DFT results

According to HSE06-D3(BJ)//r2SCAN+rVV10, the reaction O-Y(MeCp)2* + O3 → O-Y(MeCp)(MeCpO3)* (oxidant's insertion; following O-H* + Y(MeCp)3 → O-Y(MeCp)2* + MeCpH; the grafted Y is bonded to one O and one OH of the surface) on α-cristobalite SiO<sub>2</sub>(101) terminated by 4.9 non-geminal single silanol groups per nm² (surface cell area 1.63 nm²) (remark: not checked against measurements; an electron probably moves on adsorption; its electronic state is in doubt; the surface has already gained unpaired spins) has an E<sub>ads</sub> before reaction (negative = bound) of -0.50 eV.